Simulation summary

Crystal, Symmetry, Method, Calculated band gap [eV]
PbCdZn₆Se₈, P4̄2m, mBJ, 1.42